{"compound": "Li₃Cu(C₆H₄O₃N)₄·4H₂O", "space_group": "P1", "method": "r²SCAN+D4", "volumetric mass density [g cm⁻³]": 1.74, "formation energy ΔEcp relative to the most competing phases [meV/atom]": 273}
{"compound": "Sr2Cu2ZnO2Te2", "space_group": "I4/mmm", "method": "r2SCAN", "E_form [eV/atom]": -1.47}
{"compound": "In₄Se₅S", "space_group": "I4̄m2", "method": "r2SCAN", "calculated minimum vertical gap between the valence and conduction bands [eV]": 0.75}
{"compound": "In₃Ga₂₇Sn₂O₄₈", "space_group": "P1", "method": "r²SCANh", "calculated band gap [eV]": 0.70}